Relaxed structures from a DFT study of the reaction CBr4(g) → CBr3* + Br* (dissociative adsorption; CBr3 goes to the As atom and Br to the In atom) at a threefold atom at the trench's edge and the dimer atom that it bears (bare In and bare As) on clean InAs(001)-β2(2×4)

They can include metastable forms and reference structures, such as a clean host or a free molecule. Learned potentials proposed many of the starting structures, and made any amorphous part.

A slab (As56Br4CH24In44), relaxed in r2SCAN+rVV10 with the first 56 atoms held:
129
Lattice="17.2042 0 0 0 17.2042 0 0 0 27.5" pbc="T T F"
H 0.987 0 6
H 3.314 0 6
H 7.615 0 6
H 9.589 0 6
H 11.916 0 6
H 16.217 0 6
H 3.314 4.301 6
H 5.288 4.301 6
H 7.615 4.301 6
H 11.916 4.301 6
H 13.89 4.301 6
H 16.217 4.301 6
H 0.987 8.602 6
H 3.314 8.602 6
H 7.615 8.602 6
H 9.589 8.602 6
H 11.916 8.602 6
H 16.217 8.602 6
H 3.314 12.903 6
H 5.288 12.903 6
H 7.615 12.903 6
H 11.916 12.903 6
H 13.89 12.903 6
H 16.217 12.903 6
As 2.15 0 6.994
As 6.452 0 6.994
As 10.753 0 6.994
As 15.054 0 6.994
As 2.15 4.301 6.994
As 6.452 4.301 6.994
As 10.753 4.301 6.994
As 15.054 4.301 6.994
As 2.15 8.602 6.994
As 6.452 8.602 6.994
As 10.753 8.602 6.994
As 15.054 8.602 6.994
As 2.15 12.903 6.994
As 6.452 12.903 6.994
As 10.753 12.903 6.994
As 15.054 12.903 6.994
In 2.15 2.15 8.514
In 6.452 2.15 8.514
In 10.753 2.15 8.514
In 15.054 2.15 8.514
In 2.15 6.452 8.514
In 6.452 6.452 8.514
In 10.753 6.452 8.514
In 15.054 6.452 8.514
In 2.15 10.753 8.514
In 6.452 10.753 8.514
In 10.753 10.753 8.514
In 15.054 10.753 8.514
In 2.15 15.054 8.514
In 6.452 15.054 8.514
In 10.753 15.054 8.514
In 15.054 15.054 8.514
As 12.894 2.11 9.969
As 4.324 2.18 10.026
As 0.048 2.253 9.964
As 8.621 2.259 10.024
As 8.623 6.346 10.028
As 4.325 6.422 10.03
As 12.894 10.71 9.971
As 4.325 10.783 10.024
As 8.623 10.834 10.03
As 0.049 10.871 9.959
As 8.622 14.943 10.027
As 4.326 15.026 10.028
As 17.188 6.41 10.137
As 12.96 15.047 10.117
As 17.201 15.02 10.106
As 12.976 6.447 10.154
In 8.698 0 11.356
In 8.723 8.586 11.392
In 4.388 0.002 11.462
In 13.304 0.059 11.543
In 16.999 0.108 11.455
In 4.394 8.605 11.459
In 17.018 8.737 11.459
In 13.12 4.172 11.618
In 4.44 4.299 11.636
In 13.3 8.69 11.586
In 13.135 12.798 11.582
In 4.441 12.903 11.632
In 17.176 4.22 11.709
In 8.684 4.303 11.717
In 8.674 12.886 11.706
In 17.161 12.86 11.682
As 2.101 0.011 12.839
As 2.105 8.618 12.837
As 10.941 17.196 12.806
As 6.57 0 12.85
As 6.568 8.604 12.854
As 10.953 8.577 12.861
As 15.179 0.812 13.236
As 15.124 3.295 13.177
As 2.261 4.297 13.218
As 10.873 4.291 13.244
As 15.197 9.649 13.182
As 15.124 12.129 13.221
As 2.258 12.908 13.201
As 10.876 12.875 13.229
As 6.533 4.298 13.33
As 6.534 12.896 13.328
In 2.898 1.984 14.345
In 10.213 1.974 14.34
In 2.857 6.624 14.335
In 2.887 10.601 14.339
In 2.898 15.222 14.319
In 10.194 15.2 14.311
In 10.281 6.597 14.442
In 10.198 10.569 14.367
In 6.553 15.291 14.649
In 6.56 1.904 14.658
In 6.502 6.693 14.651
In 6.545 10.505 14.667
Br 14.366 4.891 15.551
Br 14.471 8.048 15.555
As 8.647 15.947 16.247
As 4.462 15.957 16.241
As 4.47 1.236 16.253
As 8.648 1.226 16.259
As 8.556 7.343 16.258
As 4.416 7.362 16.25
As 4.444 9.845 16.255
As 8.617 9.825 16.28
C 13.917 6.487 16.653
Br 11.926 6.593 16.896
Br 14.757 6.452 18.388

A slab (As56Br4CH24In44), relaxed in r2SCAN+rVV10 with the first 56 atoms held:
129
Lattice="17.2042 0 0 0 17.2042 0 0 0 27.5" pbc="T T F"
H 0.987 0 6
H 3.314 0 6
H 7.615 0 6
H 9.589 0 6
H 11.916 0 6
H 16.217 0 6
H 3.314 4.301 6
H 5.288 4.301 6
H 7.615 4.301 6
H 11.916 4.301 6
H 13.89 4.301 6
H 16.217 4.301 6
H 0.987 8.602 6
H 3.314 8.602 6
H 7.615 8.602 6
H 9.589 8.602 6
H 11.916 8.602 6
H 16.217 8.602 6
H 3.314 12.903 6
H 5.288 12.903 6
H 7.615 12.903 6
H 11.916 12.903 6
H 13.89 12.903 6
H 16.217 12.903 6
As 2.15 0 6.994
As 6.452 0 6.994
As 10.753 0 6.994
As 15.054 0 6.994
As 2.15 4.301 6.994
As 6.452 4.301 6.994
As 10.753 4.301 6.994
As 15.054 4.301 6.994
As 2.15 8.602 6.994
As 6.452 8.602 6.994
As 10.753 8.602 6.994
As 15.054 8.602 6.994
As 2.15 12.903 6.994
As 6.452 12.903 6.994
As 10.753 12.903 6.994
As 15.054 12.903 6.994
In 2.15 2.15 8.514
In 6.452 2.15 8.514
In 10.753 2.15 8.514
In 15.054 2.15 8.514
In 2.15 6.452 8.514
In 6.452 6.452 8.514
In 10.753 6.452 8.514
In 15.054 6.452 8.514
In 2.15 10.753 8.514
In 6.452 10.753 8.514
In 10.753 10.753 8.514
In 15.054 10.753 8.514
In 2.15 15.054 8.514
In 6.452 15.054 8.514
In 10.753 15.054 8.514
In 15.054 15.054 8.514
As 12.893 2.097 9.965
As 4.324 2.181 10.027
As 0.049 2.252 9.964
As 8.62 2.255 10.022
As 8.622 6.345 10.025
As 4.325 6.423 10.03
As 12.895 10.706 9.972
As 4.325 10.781 10.026
As 8.622 10.844 10.024
As 0.05 10.866 9.96
As 8.622 14.945 10.025
As 4.326 15.025 10.029
As 17.193 6.43 10.126
As 12.969 6.46 10.138
As 12.967 15.045 10.133
As 17.194 15.023 10.124
In 8.697 -0.001 11.357
In 8.713 8.592 11.375
In 4.387 0.002 11.461
In 16.988 0.122 11.477
In 4.39 8.604 11.464
In 16.98 8.743 11.475
In 13.314 0.066 11.563
In 13.086 4.186 11.575
In 4.44 4.301 11.637
In 13.322 8.685 11.586
In 13.154 12.783 11.595
In 4.437 12.902 11.634
In 0.003 4.245 11.678
In 8.676 4.299 11.711
In 17.141 12.843 11.694
In 8.675 12.891 11.705
As 2.099 0.007 12.842
As 2.095 8.618 12.834
As 10.95 8.591 12.824
As 10.941 17.195 12.807
As 6.569 -0.001 12.851
As 6.572 8.603 12.853
As 15.119 3.387 13.115
As 2.265 4.301 13.223
As 10.869 4.285 13.227
As 15.121 12.046 13.242
As 2.254 12.904 13.203
As 10.879 12.881 13.225
As 15.171 0.895 13.259
As 6.534 4.298 13.33
As 15.185 9.548 13.262
As 6.535 12.897 13.327
In 2.895 1.981 14.345
In 10.211 1.973 14.337
In 2.866 6.633 14.335
In 2.894 10.595 14.335
In 10.2 10.572 14.347
In 2.897 15.217 14.322
In 10.193 15.2 14.314
In 10.288 6.606 14.39
In 6.558 1.903 14.659
In 6.529 6.693 14.651
In 6.553 10.506 14.664
In 6.552 15.291 14.651
Br 14.438 4.977 15.437
As 8.605 7.349 16.25
As 4.44 7.36 16.247
As 8.646 15.95 16.249
As 4.46 15.959 16.242
As 4.469 1.238 16.254
As 8.648 1.229 16.259
As 4.454 9.843 16.252
As 8.636 9.829 16.269
Br 14.917 7.94 16.655
Br 11.979 6.663 16.813
C 13.96 6.281 16.91
Br 14.329 5.517 18.646

A slab (As56Br4CH24In44), relaxed in r2SCAN+rVV10 with the first 56 atoms held:
129
Lattice="17.2042 0 0 0 17.2042 0 0 0 27.5" pbc="T T F"
H 0.987 0 6
H 3.314 0 6
H 7.615 0 6
H 9.589 0 6
H 11.916 0 6
H 16.217 0 6
H 3.314 4.301 6
H 5.288 4.301 6
H 7.615 4.301 6
H 11.916 4.301 6
H 13.89 4.301 6
H 16.217 4.301 6
H 0.987 8.602 6
H 3.314 8.602 6
H 7.615 8.602 6
H 9.589 8.602 6
H 11.916 8.602 6
H 16.217 8.602 6
H 3.314 12.903 6
H 5.288 12.903 6
H 7.615 12.903 6
H 11.916 12.903 6
H 13.89 12.903 6
H 16.217 12.903 6
As 2.15 0 6.994
As 6.452 0 6.994
As 10.753 0 6.994
As 15.054 0 6.994
As 2.15 4.301 6.994
As 6.452 4.301 6.994
As 10.753 4.301 6.994
As 15.054 4.301 6.994
As 2.15 8.602 6.994
As 6.452 8.602 6.994
As 10.753 8.602 6.994
As 15.054 8.602 6.994
As 2.15 12.903 6.994
As 6.452 12.903 6.994
As 10.753 12.903 6.994
As 15.054 12.903 6.994
In 2.15 2.15 8.514
In 6.452 2.15 8.514
In 10.753 2.15 8.514
In 15.054 2.15 8.514
In 2.15 6.452 8.514
In 6.452 6.452 8.514
In 10.753 6.452 8.514
In 15.054 6.452 8.514
In 2.15 10.753 8.514
In 6.452 10.753 8.514
In 10.753 10.753 8.514
In 15.054 10.753 8.514
In 2.15 15.054 8.514
In 6.452 15.054 8.514
In 10.753 15.054 8.514
In 15.054 15.054 8.514
As 12.897 2.105 9.97
As 4.325 2.18 10.027
As 8.621 2.249 10.02
As 0.048 2.258 9.966
As 8.617 6.335 10.013
As 4.326 6.424 10.031
As 12.896 10.712 9.97
As 4.325 10.779 10.028
As 0.049 10.856 9.966
As 8.618 10.856 10.014
As 8.622 14.944 10.024
As 4.327 15.023 10.03
As 12.971 6.446 10.136
As 17.193 6.421 10.129
As 12.971 15.048 10.138
As 17.192 15.021 10.131
In 8.683 8.593 11.336
In 8.699 17.199 11.357
In 4.383 0 11.462
In 16.977 0.13 11.477
In 4.381 8.602 11.469
In 16.974 8.729 11.479
In 13.328 0.075 11.564
In 13.154 4.178 11.593
In 4.436 4.301 11.637
In 13.315 8.678 11.565
In 13.164 12.783 11.598
In 4.44 12.899 11.635
In 17.141 4.237 11.698
In 8.673 4.295 11.703
In 17.138 12.833 11.698
In 8.683 12.894 11.705
As 2.095 0.011 12.841
As 6.572 8.597 12.849
As 10.917 8.58 12.753
As 6.569 17.201 12.848
As 10.946 17.189 12.801
As 2.092 8.613 12.85
As 15.118 3.433 13.249
As 2.254 4.303 13.211
As 10.877 4.278 13.201
As 2.258 12.9 13.207
As 10.888 12.882 13.221
As 15.173 0.927 13.266
As 6.538 4.298 13.326
As 15.164 9.522 13.261
As 15.121 12.023 13.253
As 6.545 12.897 13.328
In 2.901 1.99 14.334
In 10.21 1.973 14.32
In 2.906 6.62 14.324
In 2.917 10.592 14.334
In 10.223 10.551 14.301
In 2.9 15.22 14.315
In 10.198 15.2 14.314
In 10.311 6.61 14.361
In 6.562 1.904 14.652
In 6.578 6.691 14.655
In 6.579 10.502 14.654
In 6.557 15.293 14.652
Br 13.356 6.367 15.332
As 4.471 1.239 16.245
As 8.654 1.231 16.249
As 4.477 7.359 16.241
As 4.488 9.841 16.25
As 4.462 15.961 16.237
As 8.651 15.952 16.248
As 8.665 7.321 16.251
As 8.681 9.8 16.261
Br 12.089 8.988 16.703
C 13.446 7.567 16.907
Br 15.213 8.319 17.037
Br 13.024 6.531 18.481

A slab (As56Br4CH24In44), relaxed in r2SCAN+rVV10 with the first 56 atoms held:
129
Lattice="17.2042 0 0 0 17.2042 0 0 0 27.5" pbc="T T F"
H 0.987 0 6
H 3.314 0 6
H 7.615 0 6
H 9.589 0 6
H 11.916 0 6
H 16.217 0 6
H 3.314 4.301 6
H 5.288 4.301 6
H 7.615 4.301 6
H 11.916 4.301 6
H 13.89 4.301 6
H 16.217 4.301 6
H 0.987 8.602 6
H 3.314 8.602 6
H 7.615 8.602 6
H 9.589 8.602 6
H 11.916 8.602 6
H 16.217 8.602 6
H 3.314 12.903 6
H 5.288 12.903 6
H 7.615 12.903 6
H 11.916 12.903 6
H 13.89 12.903 6
H 16.217 12.903 6
As 2.15 0 6.994
As 6.452 0 6.994
As 10.753 0 6.994
As 15.054 0 6.994
As 2.15 4.301 6.994
As 6.452 4.301 6.994
As 10.753 4.301 6.994
As 15.054 4.301 6.994
As 2.15 8.602 6.994
As 6.452 8.602 6.994
As 10.753 8.602 6.994
As 15.054 8.602 6.994
As 2.15 12.903 6.994
As 6.452 12.903 6.994
As 10.753 12.903 6.994
As 15.054 12.903 6.994
In 2.15 2.15 8.514
In 6.452 2.15 8.514
In 10.753 2.15 8.514
In 15.054 2.15 8.514
In 2.15 6.452 8.514
In 6.452 6.452 8.514
In 10.753 6.452 8.514
In 15.054 6.452 8.514
In 2.15 10.753 8.514
In 6.452 10.753 8.514
In 10.753 10.753 8.514
In 15.054 10.753 8.514
In 2.15 15.054 8.514
In 6.452 15.054 8.514
In 10.753 15.054 8.514
In 15.054 15.054 8.514
As 12.898 2.11 9.968
As 4.324 2.167 10.024
As 0.049 2.254 9.963
As 8.618 2.255 10.021
As 8.616 6.34 10.014
As 4.325 6.424 10.03
As 12.9 10.712 9.965
As 4.325 10.788 10.027
As 0.049 10.856 9.963
As 8.617 10.852 10.023
As 8.621 14.949 10.029
As 4.328 15.021 10.034
As 12.972 6.444 10.147
As 17.191 6.417 10.131
As 12.97 15.05 10.135
As 17.195 15.019 10.127
In 8.694 8.586 11.346
In 8.703 0.003 11.363
In 16.975 0.125 11.469
In 4.373 8.609 11.457
In 16.945 8.73 11.471
In 4.384 17.199 11.471
In 13.329 0.076 11.557
In 13.152 4.168 11.619
In 4.409 4.29 11.62
In 13.313 8.687 11.576
In 13.178 12.786 11.585
In 4.436 12.902 11.646
In 17.105 4.228 11.697
In 8.684 4.308 11.7
In 17.135 12.834 11.693
In 8.681 12.895 11.708
As 2.094 0.009 12.844
As 2.076 8.63 12.826
As 6.565 8.613 12.847
As 10.924 8.607 12.755
As 10.949 17.193 12.807
As 6.571 0.003 12.857
As 2.232 4.287 13.194
As 10.873 4.252 13.172
As 15.123 12.031 13.248
As 2.252 12.904 13.213
As 10.894 12.908 13.221
As 15.177 0.904 13.259
As 15.114 3.406 13.268
As 6.525 4.258 13.294
As 15.164 9.53 13.274
As 6.543 12.901 13.341
In 2.894 1.987 14.341
In 10.234 1.978 14.332
In 2.827 6.617 14.291
In 2.89 10.591 14.337
In 10.276 10.587 14.305
In 2.896 15.224 14.324
In 10.193 15.217 14.326
In 10.894 6.583 14.427
In 6.378 6.628 14.553
In 6.556 1.896 14.679
In 6.541 10.507 14.666
In 6.555 15.303 14.666
Br 13.156 6.665 15.549
As 8.694 7.472 15.746
As 4.408 7.332 16.226
As 8.688 9.887 16.241
As 4.457 15.963 16.25
As 4.46 1.242 16.262
As 8.663 1.248 16.255
As 4.458 9.817 16.252
As 8.65 15.965 16.268
Br 8.664 4.716 17.271
C 8.779 6.669 17.578
Br 10.45 7.088 18.465
Br 7.281 7.239 18.68

A slab (As56Br4CH24In44), relaxed in r2SCAN+rVV10 with the first 56 atoms held:
129
Lattice="17.2042 0 0 0 17.2042 0 0 0 30" pbc="T T F"
H 0.987 0 6
H 3.314 0 6
H 7.615 0 6
H 9.589 0 6
H 11.916 0 6
H 16.217 0 6
H 3.314 4.301 6
H 5.288 4.301 6
H 7.615 4.301 6
H 11.916 4.301 6
H 13.89 4.301 6
H 16.217 4.301 6
H 0.987 8.602 6
H 3.314 8.602 6
H 7.615 8.602 6
H 9.589 8.602 6
H 11.916 8.602 6
H 16.217 8.602 6
H 3.314 12.903 6
H 5.288 12.903 6
H 7.615 12.903 6
H 11.916 12.903 6
H 13.89 12.903 6
H 16.217 12.903 6
As 2.15 0 6.994
As 6.452 0 6.994
As 10.753 0 6.994
As 15.054 0 6.994
As 2.15 4.301 6.994
As 6.452 4.301 6.994
As 10.753 4.301 6.994
As 15.054 4.301 6.994
As 2.15 8.602 6.994
As 6.452 8.602 6.994
As 10.753 8.602 6.994
As 15.054 8.602 6.994
As 2.15 12.903 6.994
As 6.452 12.903 6.994
As 10.753 12.903 6.994
As 15.054 12.903 6.994
In 2.15 2.15 8.514
In 6.452 2.15 8.514
In 10.753 2.15 8.514
In 15.054 2.15 8.514
In 2.15 6.452 8.514
In 6.452 6.452 8.514
In 10.753 6.452 8.514
In 15.054 6.452 8.514
In 2.15 10.753 8.514
In 6.452 10.753 8.514
In 10.753 10.753 8.514
In 15.054 10.753 8.514
In 2.15 15.054 8.514
In 6.452 15.054 8.514
In 10.753 15.054 8.514
In 15.054 15.054 8.514
As 12.894 2.11 9.969
As 4.324 2.18 10.026
As 0.048 2.253 9.964
As 8.621 2.259 10.024
As 8.623 6.346 10.028
As 4.325 6.422 10.03
As 12.894 10.71 9.971
As 4.325 10.783 10.024
As 8.623 10.834 10.03
As 0.049 10.872 9.958
As 8.622 14.943 10.027
As 4.326 15.026 10.028
As 17.188 6.41 10.137
As 12.96 15.046 10.117
As 17.201 15.02 10.106
As 12.976 6.448 10.154
In 8.698 0 11.356
In 8.724 8.586 11.392
In 4.388 0.002 11.462
In 13.304 0.059 11.543
In 16.999 0.108 11.455
In 4.394 8.605 11.459
In 17.017 8.737 11.459
In 13.12 4.172 11.618
In 4.44 4.299 11.635
In 13.3 8.689 11.587
In 13.135 12.797 11.582
In 4.441 12.903 11.632
In 17.176 4.22 11.709
In 8.684 4.303 11.717
In 8.674 12.886 11.706
In 17.16 12.86 11.682
As 2.101 0.011 12.839
As 2.105 8.619 12.836
As 10.941 17.196 12.806
As 6.57 0 12.85
As 6.568 8.604 12.854
As 10.953 8.577 12.862
As 15.179 0.813 13.237
As 15.124 3.296 13.177
As 2.262 4.297 13.217
As 10.872 4.291 13.244
As 15.198 9.648 13.184
As 15.124 12.128 13.22
As 2.258 12.908 13.2
As 10.877 12.875 13.228
As 6.533 4.298 13.33
As 6.534 12.896 13.327
In 2.898 1.984 14.345
In 10.213 1.974 14.34
In 2.856 6.624 14.334
In 2.886 10.6 14.339
In 2.898 15.222 14.319
In 10.194 15.2 14.311
In 10.279 6.597 14.442
In 10.198 10.569 14.367
In 6.553 15.291 14.649
In 6.559 1.904 14.658
In 6.501 6.693 14.651
In 6.545 10.505 14.667
Br 14.361 4.89 15.55
Br 14.467 8.046 15.563
As 8.647 15.947 16.247
As 4.462 15.957 16.241
As 4.47 1.236 16.253
As 8.648 1.226 16.258
As 8.555 7.343 16.258
As 4.415 7.362 16.25
As 4.443 9.845 16.254
As 8.617 9.825 16.28
C 13.912 6.483 16.656
Br 11.921 6.59 16.898
Br 14.752 6.445 18.391

A slab (As56Br4CH24In44), relaxed in r2SCAN+rVV10 with the first 56 atoms held:
129
Lattice="17.2042 0 0 0 17.2042 0 0 0 30" pbc="T T F"
H 0.987 0 6
H 3.314 0 6
H 7.615 0 6
H 9.589 0 6
H 11.916 0 6
H 16.217 0 6
H 3.314 4.301 6
H 5.288 4.301 6
H 7.615 4.301 6
H 11.916 4.301 6
H 13.89 4.301 6
H 16.217 4.301 6
H 0.987 8.602 6
H 3.314 8.602 6
H 7.615 8.602 6
H 9.589 8.602 6
H 11.916 8.602 6
H 16.217 8.602 6
H 3.314 12.903 6
H 5.288 12.903 6
H 7.615 12.903 6
H 11.916 12.903 6
H 13.89 12.903 6
H 16.217 12.903 6
As 2.15 0 6.994
As 6.452 0 6.994
As 10.753 0 6.994
As 15.054 0 6.994
As 2.15 4.301 6.994
As 6.452 4.301 6.994
As 10.753 4.301 6.994
As 15.054 4.301 6.994
As 2.15 8.602 6.994
As 6.452 8.602 6.994
As 10.753 8.602 6.994
As 15.054 8.602 6.994
As 2.15 12.903 6.994
As 6.452 12.903 6.994
As 10.753 12.903 6.994
As 15.054 12.903 6.994
In 2.15 2.15 8.514
In 6.452 2.15 8.514
In 10.753 2.15 8.514
In 15.054 2.15 8.514
In 2.15 6.452 8.514
In 6.452 6.452 8.514
In 10.753 6.452 8.514
In 15.054 6.452 8.514
In 2.15 10.753 8.514
In 6.452 10.753 8.514
In 10.753 10.753 8.514
In 15.054 10.753 8.514
In 2.15 15.054 8.514
In 6.452 15.054 8.514
In 10.753 15.054 8.514
In 15.054 15.054 8.514
As 12.893 2.097 9.965
As 4.324 2.181 10.027
As 0.049 2.251 9.964
As 8.62 2.255 10.022
As 8.622 6.345 10.025
As 4.326 6.423 10.03
As 12.895 10.706 9.973
As 4.325 10.781 10.026
As 8.622 10.844 10.024
As 0.049 10.865 9.961
As 8.622 14.945 10.025
As 4.326 15.025 10.029
As 17.193 6.431 10.126
As 12.968 6.461 10.138
As 12.967 15.045 10.133
As 17.194 15.023 10.124
In 8.697 -0.001 11.357
In 8.713 8.592 11.376
In 4.387 0.002 11.461
In 16.989 0.121 11.477
In 4.39 8.604 11.464
In 16.98 8.742 11.476
In 13.313 0.066 11.563
In 13.084 4.186 11.573
In 4.441 4.301 11.637
In 13.322 8.685 11.587
In 13.153 12.783 11.595
In 4.437 12.902 11.634
In 0.006 4.245 11.678
In 8.676 4.299 11.711
In 17.141 12.842 11.694
In 8.675 12.891 11.705
As 2.099 0.007 12.843
As 2.096 8.618 12.834
As 10.951 8.591 12.825
As 10.941 17.195 12.807
As 6.569 -0.001 12.851
As 6.572 8.604 12.853
As 15.119 3.388 13.11
As 2.267 4.301 13.224
As 10.869 4.284 13.228
As 15.121 12.045 13.242
As 2.254 12.904 13.203
As 10.879 12.88 13.224
As 15.171 0.896 13.258
As 6.535 4.298 13.33
As 15.185 9.547 13.263
As 6.535 12.897 13.327
In 2.895 1.981 14.346
In 10.211 1.973 14.338
In 2.867 6.633 14.335
In 2.894 10.595 14.335
In 10.2 10.572 14.347
In 2.898 15.217 14.322
In 10.193 15.199 14.314
In 10.289 6.606 14.391
In 6.559 1.903 14.659
In 6.528 6.693 14.651
In 6.554 10.506 14.664
In 6.552 15.291 14.651
Br 14.437 4.972 15.431
As 8.605 7.348 16.249
As 4.44 7.361 16.248
As 8.646 15.95 16.249
As 4.461 15.958 16.243
As 4.469 1.237 16.255
As 8.648 1.229 16.259
As 4.454 9.844 16.252
As 8.636 9.829 16.27
Br 14.919 7.932 16.65
Br 11.98 6.662 16.812
C 13.961 6.276 16.906
Br 14.329 5.511 18.642

A slab (As56Br4CH24In44), relaxed in r2SCAN+rVV10 with the first 56 atoms held:
129
Lattice="17.2042 0 0 0 17.2042 0 0 0 30" pbc="T T F"
H 0.987 0 6
H 3.314 0 6
H 7.615 0 6
H 9.589 0 6
H 11.916 0 6
H 16.217 0 6
H 3.314 4.301 6
H 5.288 4.301 6
H 7.615 4.301 6
H 11.916 4.301 6
H 13.89 4.301 6
H 16.217 4.301 6
H 0.987 8.602 6
H 3.314 8.602 6
H 7.615 8.602 6
H 9.589 8.602 6
H 11.916 8.602 6
H 16.217 8.602 6
H 3.314 12.903 6
H 5.288 12.903 6
H 7.615 12.903 6
H 11.916 12.903 6
H 13.89 12.903 6
H 16.217 12.903 6
As 2.15 0 6.994
As 6.452 0 6.994
As 10.753 0 6.994
As 15.054 0 6.994
As 2.15 4.301 6.994
As 6.452 4.301 6.994
As 10.753 4.301 6.994
As 15.054 4.301 6.994
As 2.15 8.602 6.994
As 6.452 8.602 6.994
As 10.753 8.602 6.994
As 15.054 8.602 6.994
As 2.15 12.903 6.994
As 6.452 12.903 6.994
As 10.753 12.903 6.994
As 15.054 12.903 6.994
In 2.15 2.15 8.514
In 6.452 2.15 8.514
In 10.753 2.15 8.514
In 15.054 2.15 8.514
In 2.15 6.452 8.514
In 6.452 6.452 8.514
In 10.753 6.452 8.514
In 15.054 6.452 8.514
In 2.15 10.753 8.514
In 6.452 10.753 8.514
In 10.753 10.753 8.514
In 15.054 10.753 8.514
In 2.15 15.054 8.514
In 6.452 15.054 8.514
In 10.753 15.054 8.514
In 15.054 15.054 8.514
As 12.896 2.104 9.97
As 4.325 2.18 10.027
As 8.621 2.249 10.02
As 0.048 2.26 9.967
As 8.617 6.334 10.013
As 4.326 6.424 10.031
As 12.896 10.712 9.97
As 4.325 10.779 10.028
As 0.049 10.856 9.966
As 8.618 10.857 10.014
As 8.622 14.945 10.023
As 4.327 15.023 10.03
As 12.97 6.446 10.136
As 17.193 6.42 10.13
As 12.971 15.048 10.137
As 17.193 15.022 10.131
In 8.683 8.592 11.332
In 8.7 17.2 11.358
In 4.383 0.001 11.462
In 16.978 0.131 11.476
In 4.379 8.602 11.47
In 16.973 8.729 11.479
In 13.328 0.074 11.564
In 13.153 4.177 11.592
In 4.435 4.301 11.637
In 13.316 8.678 11.564
In 13.165 12.783 11.598
In 4.441 12.899 11.635
In 17.139 4.238 11.7
In 8.673 4.294 11.703
In 17.138 12.833 11.698
In 8.685 12.896 11.705
As 10.917 8.581 12.749
As 2.095 0.011 12.841
As 6.573 8.596 12.847
As 6.569 17.2 12.849
As 10.947 17.191 12.802
As 2.091 8.614 12.852
As 15.116 3.43 13.25
As 2.254 4.303 13.212
As 10.878 4.277 13.201
As 2.259 12.902 13.207
As 10.89 12.883 13.221
As 15.173 0.925 13.266
As 6.538 4.297 13.326
As 15.164 9.523 13.261
As 15.121 12.024 13.253
As 6.547 12.898 13.327
In 2.901 1.99 14.335
In 10.211 1.973 14.323
In 2.905 6.62 14.325
In 2.92 10.594 14.332
In 10.225 10.551 14.3
In 2.901 15.221 14.316
In 10.199 15.201 14.315
In 10.314 6.611 14.357
In 6.583 10.503 14.65
In 6.563 1.903 14.653
In 6.582 6.69 14.653
In 6.558 15.293 14.653
Br 13.389 6.382 15.328
As 4.472 1.239 16.246
As 8.67 7.32 16.249
As 4.481 7.359 16.238
As 4.493 9.841 16.246
As 4.463 15.96 16.239
As 8.652 15.952 16.25
As 8.654 1.231 16.252
As 8.683 9.799 16.258
Br 12.098 8.997 16.689
C 13.466 7.585 16.899
Br 15.228 8.351 17.036
Br 13.046 6.551 18.475

A slab (As56Br4CH24In44), relaxed in r2SCAN+rVV10 with the first 56 atoms held:
129
Lattice="17.2042 0 0 0 17.2042 0 0 0 30" pbc="T T F"
H 0.987 0 6
H 3.314 0 6
H 7.615 0 6
H 9.589 0 6
H 11.916 0 6
H 16.217 0 6
H 3.314 4.301 6
H 5.288 4.301 6
H 7.615 4.301 6
H 11.916 4.301 6
H 13.89 4.301 6
H 16.217 4.301 6
H 0.987 8.602 6
H 3.314 8.602 6
H 7.615 8.602 6
H 9.589 8.602 6
H 11.916 8.602 6
H 16.217 8.602 6
H 3.314 12.903 6
H 5.288 12.903 6
H 7.615 12.903 6
H 11.916 12.903 6
H 13.89 12.903 6
H 16.217 12.903 6
As 2.15 0 6.994
As 6.452 0 6.994
As 10.753 0 6.994
As 15.054 0 6.994
As 2.15 4.301 6.994
As 6.452 4.301 6.994
As 10.753 4.301 6.994
As 15.054 4.301 6.994
As 2.15 8.602 6.994
As 6.452 8.602 6.994
As 10.753 8.602 6.994
As 15.054 8.602 6.994
As 2.15 12.903 6.994
As 6.452 12.903 6.994
As 10.753 12.903 6.994
As 15.054 12.903 6.994
In 2.15 2.15 8.514
In 6.452 2.15 8.514
In 10.753 2.15 8.514
In 15.054 2.15 8.514
In 2.15 6.452 8.514
In 6.452 6.452 8.514
In 10.753 6.452 8.514
In 15.054 6.452 8.514
In 2.15 10.753 8.514
In 6.452 10.753 8.514
In 10.753 10.753 8.514
In 15.054 10.753 8.514
In 2.15 15.054 8.514
In 6.452 15.054 8.514
In 10.753 15.054 8.514
In 15.054 15.054 8.514
As 12.898 2.11 9.968
As 4.324 2.167 10.024
As 0.049 2.254 9.963
As 8.618 2.255 10.021
As 8.616 6.34 10.014
As 4.325 6.424 10.03
As 12.9 10.712 9.965
As 4.325 10.788 10.027
As 0.049 10.856 9.963
As 8.617 10.852 10.023
As 8.621 14.949 10.029
As 4.328 15.021 10.034
As 12.972 6.444 10.147
As 17.191 6.417 10.131
As 12.97 15.05 10.135
As 17.195 15.019 10.127
In 8.694 8.586 11.346
In 8.703 0.003 11.363
In 16.975 0.125 11.469
In 4.373 8.609 11.457
In 16.945 8.73 11.471
In 4.384 17.199 11.471
In 13.329 0.076 11.557
In 13.152 4.168 11.619
In 4.409 4.29 11.62
In 13.313 8.687 11.576
In 13.178 12.786 11.585
In 4.436 12.902 11.646
In 17.105 4.228 11.697
In 8.684 4.308 11.7
In 17.135 12.834 11.693
In 8.681 12.895 11.708
As 2.094 0.009 12.844
As 2.076 8.63 12.826
As 6.565 8.613 12.847
As 10.924 8.607 12.755
As 10.949 17.193 12.807
As 6.571 0.003 12.857
As 2.232 4.287 13.194
As 10.873 4.252 13.172
As 15.123 12.031 13.248
As 2.252 12.904 13.213
As 10.894 12.908 13.221
As 15.177 0.904 13.259
As 15.114 3.406 13.268
As 6.525 4.258 13.294
As 15.164 9.53 13.274
As 6.543 12.901 13.341
In 2.894 1.987 14.341
In 10.234 1.978 14.332
In 2.827 6.617 14.291
In 2.89 10.591 14.337
In 10.276 10.586 14.305
In 2.896 15.224 14.324
In 10.193 15.217 14.326
In 10.894 6.583 14.427
In 6.378 6.628 14.553
In 6.556 1.896 14.679
In 6.541 10.507 14.666
In 6.555 15.303 14.666
Br 13.156 6.665 15.549
As 8.694 7.472 15.746
As 4.408 7.332 16.226
As 8.688 9.887 16.241
As 4.457 15.962 16.25
As 4.46 1.242 16.262
As 8.663 1.248 16.255
As 4.458 9.817 16.252
As 8.65 15.965 16.268
Br 8.664 4.716 17.271
C 8.779 6.669 17.578
Br 10.45 7.088 18.465
Br 7.281 7.239 18.68
